Simulation summary

ωB97M-V/SMD//B3LYP-D4 with 12 explicit outer waters plus a DLPNO-CCSD(T) correction found without them run on binding of C2O4²⁻ to [Al(C2O4)(H2O)4]⁺ in water to give [Al(C2O4)2(H2O)2]⁻ and 2 H2O, ligand, in any protonation state: oxalate (remark: the same calculation in ωB97M-V/SMD missed its lab check; the method's mean absolute error on like measurements is 2.3 log units) finished: log10 of the binding constant at 25 °C = 5.7
PBE0-D3(BJ)/SMD//B3LYP-D4 with no outer waters run on aqueous equilibrium [HfCl(H2O)7]³⁺ + Cl⁻ ⇌ [HfCl2(H2O)5]²⁺ + 2 H2O (remark: the same calculation in ωB97M-V/SMD missed its lab check; the method's mean absolute error on like measurements is 8.8 log units) finished: log10 of the binding constant at 25 °C = 10.2
r2SCAN-D4/SMD//B3LYP-D4 with 12 explicit outer waters run on aqueous equilibrium [Fe(C2O4)2(H2O)2]⁻ + C2O4²⁻ ⇌ [Fe(C2O4)3]³⁻ + 2 H2O, ligand, in any protonation state: oxalate (remark: the same calculation in ωB97M-V/SMD missed its lab check; the method's mean absolute error on like measurements is 1.9 log units) finished: log10 of the binding constant at 25 °C = 2.9
PBE0-D3(BJ)/SMD//B3LYP-D4 with no outer waters run on complexation equilibrium [Zn(C2H4NO2)(H2O)4]⁺ + C2H4NO2⁻ ⇄ [Zn(C2H4NO2)2(H2O)2] + 2 H2O in water, ligand, in any protonation state: glycinate (remark: the same calculation in ωB97M-V/SMD missed its lab check; the method's mean absolute error on like measurements is 8.8 log units) finished: log10 of the binding constant at 25 °C = 11.5